Computed values

Task: estimate the LAK on r2SCAN geometries result for an O atom (bonded to 4 Zn; 3.19 Å from the defect) at an O vacancy holding one H (charge -1; as H on metal; the missing O was bonded to 3 In and 1 Zn; nearest metals Zn at 1.5 Å, Zn at 1.7 Å, Zn at 1.8 Å, Zn at 2.4 Å and Zn at 3.2 Å) in amorphous InGaZnO4 (remark: such values missed their lab check; a learned potential made the glass; metals trap two of the electrons, and in HSE06 such forms are almost never as stable as charge +1; includes a lasting rearrangement of the glass).
Answer: quadrupole coupling C_Q of ¹⁷O 0.86 MHz